Computed values

With SOGGA, we obtain for a neutral O interstitial defect (O_i) in Ta3S2 (I4/mmm) (25-atom cell) a mean density of states in a window of roughly ±0.4 eV centred on EF of 0.588 states/eV per atom.

Calculations on a Mg-on-Ag substitution (MgAg) in PtPd9Ag2 (P4/mmm) (1 in 4) with DFT-HSE06 yield a mean density of states in a window of roughly ±0.4 eV centred on EF of 0.887 states/eV per atom.

Calculations on Zr4IrPt7Ag4 (C2/m) (close pair) with DFT-PBEsol yield a mean density of states in a window of roughly ±0.4 eV centred on EF of 0.377 states/eV per atom.

With r2SCAN+rVV10, we obtain for a Cu-on-Mg substitution (CuMg) in Sr4Mg3 (Cmmm) (1 in 12) a mean density of states in a window of roughly ±0.4 eV centred on EF of 0.977 states/eV per atom.

Calculations on Pt substituting for Rh (next to 10 Ir and 2 Rh) in Ir5Rh3 (Cmmm) (1 in 12) with DFT-PBEsol yield a mean density of states in a window of roughly ±0.4 eV centred on EF of 1.086 states/eV per atom.

With DFT-PBEsol, we obtain for neutral antisite vanadium on the Ni sublattice in V2NiAu (P4/mmm) (32-atom cell) a mean density of states in a window of roughly ±0.4 eV centred on EF of 1.071 states/eV per atom, a near-EF spin polarization of 0.03 % and a maximum local spin moment of 0.273 μ_B.

Calculations on TaW3S2Se6 (P-6m2) with rVV10 yield a mean density of states in a window of roughly ±0.4 eV centred on EF of 0.189 states/eV per atom.

With r2SCAN+SOC, we obtain for an Au-on-Ni substitution (AuNi) in L12 Ni3Ge (Pm-3m) (16.7% Au) a mean density of states in a window of roughly ±0.4 eV centred on EF of 0.559 states/eV per atom.

With DFT (LDA), we obtain for a Co-on-Ni substitution (Co_Ni) (next to 8 Ni and 4 V) in V4Ni5 (I4/mmm) (1 in 15) a mean density of states in a window of roughly ±0.4 eV centred on EF of 1.225 states/eV per atom.

With DFT-r2SCAN, we obtain for a Zn-on-Cu substitution (ZnCu) (site 2 of 5) in SrZrCu10 (Pmmm) (1 in 20) a mean density of states in a window of roughly ±0.4 eV centred on EF of 0.520 states/eV per atom.

With DFT-r2SCAN, we obtain for a Zn-on-Ga substitution (ZnGa) in TiCoPdGa (I-4m2) (1 in 8) a mean density of states in a window of roughly ±0.4 eV centred on EF of 0.441 states/eV per atom.

Calculations on a Ni-on-Pt substitution (Ni_Pt) (site 1 of 2) in TiAl3-type VPt3 (1 in 24) with r2SCAN+rVV10 (remark: doubtful) yield a mean density of states in a window of roughly ±0.4 eV centred on EF of 0.838 states/eV per atom, a near-EF spin polarization of 39.24 %, a net μ_spin per cell of 7.468 μ_B and a maximum local spin moment of 1.417 μ_B.

Calculations on a neutral N interstitial defect (N_i) in La2Ir4ZnGe3 (P-4m2) (30-atom cell) with DFT-PBEsol yield a mean density of states in a window of roughly ±0.4 eV centred on EF of 0.497 states/eV per atom.

With r2SCAN+rVV10, we obtain for a Zr-on-U substitution (ZrU) in U2Co2In (P4/mbm) (1 in 12) a mean density of states in a window of roughly ±0.4 eV centred on EF of 1.541 states/eV per atom.

Calculations on a Mg-on-Ti substitution (Mg_Ti) in MnTiVSe4 (P1) (1 in 4) with DFT-PBEsol yield a mean density of states in a window of roughly ±0.4 eV centred on EF of 0.534 states/eV per atom, a near-EF spin polarization of 2.85 %, a net μ_spin per cell of 0.115 μ_B and a maximum local spin moment of 3.735 μ_B.

Calculations on neutral antisite vanadium on the Ti sublattice in TiV2Sb (P4_2/mmc) (32-atom cell) with r2SCAN+SOC yield a mean density of states in a window of roughly ±0.4 eV centred on EF of 1.102 states/eV per atom.

Calculations on AlIn2N2Sb (Cm) with BEEF-vdW yield a mean density of states in a window of roughly ±0.4 eV centred on EF of 0.171 states/eV per atom.

Calculations on a neutral In-site vacancy (VIn) in IrInO4 (P2/c) (24-atom cell) with rev-vdW-DF2 yield a mean density of states in a window of roughly ±0.4 eV centred on EF of 0.626 states/eV per atom.

With DFT-HSE06, we obtain for a neutral Y-site vacancy (VY) in MgYAg6 (C2/m) (32-atom cell) a mean density of states in a window of roughly ±0.4 eV centred on EF of 0.335 states/eV per atom.

Calculations on B2 TiRu with rev-vdW-DF2 yield a mean density of states in a window of roughly ±0.4 eV centred on EF of 0.316 states/eV per atom.

With DFT (LDA), we obtain for In12Se15S (R3m) a mean density of states in a window of roughly ±0.4 eV centred on EF of 0.182 states/eV per atom.

With DFT-HSE06, we obtain for neutral antisite Sb on the Zr sublattice (SbZr) (14-fold site) in Zr6IrSb2 (P31m) (27-atom cell) a mean density of states in a window of roughly ±0.4 eV centred on EF of 0.526 states/eV per atom.

With HSEsol, we obtain for L12 TiRh3 a mean density of states in a window of roughly ±0.4 eV centred on EF of 0.577 states/eV per atom.

With DFT-r2SCAN, we obtain for a neutral Sb self-interstitial (Sb_i) in Pd3NiSb8 (R-3) (24-atom cell) a mean density of states in a window of roughly ±0.4 eV centred on EF of 0.376 states/eV per atom.